First-principles data

formula, space group, case, functional, result
InAlN₂, P3m1, -, PBEsol, cell parameter a 3.315 Å; lattice parameter c 10.85 Å; D_calc 5.460 g cm⁻³; mean nearest-neighbor separation 1.972 Å; d_min(In–first shell) 2.091 Å; maximum distance from In to its first-shell neighbors 2.188 Å
W3Mo5N8, P-6m2, -, r2SCAN, cell parameter a 2.847 Å; lattice parameter c 22.98 Å; D_calc 11.77 g cm⁻³; mean nearest-neighbor separation 2.159 Å; d_min(Mo–first shell) 2.136 Å; maximum distance from Mo to its first-shell neighbors 2.217 Å
Hf₂ZrNb₂N₅, R3̄m, -, PBE, cell parameter a 3.175 Å; lattice parameter c 39.19 Å; D_calc 10.25 g cm⁻³; mean nearest-neighbor separation 2.242 Å; d_min(N–first shell) 2.231 Å; maximum distance from N to its first-shell neighbors 2.315 Å
W4Mo3, Fmmm, -0.5% biaxial strain in the (001) plane, PBEsol, cell parameter a 3.129 Å; b-axis length 4.436 Å; lattice parameter c 31.21 Å; D_calc 15.68 g cm⁻³; mean nearest-neighbor separation 2.715 Å; d_min(Mo–first shell) 2.715 Å